Calculated properties

orthorhombic B4Co2Mo (Immm), (001)-oriented single crystal, current direction [100], completely diffuse boundary scattering at the surfaces
functional: r2SCAN + a Boltzmann size-effect model
remark: not checked against measurements; its bulk resistivity comes from a calculation that missed its lab check
electrical resistivity at T = 295 K for a square cross-section interconnect line with 5 nm width: 37.9 μΩ-cm
electrical resistivity at T = 295 K for a square cross-section interconnect line with 10 nm width: 24.3 μΩ-cm
electrical resistivity at T = 295 K for a square cross-section interconnect line with 20 nm width: 17.2 μΩ-cm

monoclinic O2Zr (P21/c), native oxygen interstitial next to zirconium-site titanium (O_i–Ti_Zr), ground-state structure at each charge state q
functional: DD-r2SCAN
remark: not checked against measurements
charge-state transition level (0/1+) referenced to the VBM: 1.65 eV
pressure coefficient of the energy separation from the VBM up to the (+1/0) level: 8 meV/GPa
pressure coefficient of EC − ε(+1/0): -6 meV/GPa